DFT results

HSE gives cubic Cu₃In (Pm3̄m, no. 221) (in the unit cell of Ag₃In) a theoretical band gap Eg of 0.0 eV.
r²SCAN gives NaLiZrSe3 (C2/m) a theoretical band gap Eg of 1.5 eV.
HISS predicts that tetragonal MgAg₂SiSe₄ (I4̄2m, no. 121) has a theoretical band gap Eg of 2.3 eV.
HSE gives Pb2Sn2S3Se (R-3m) a theoretical band gap Eg of 0.2 eV.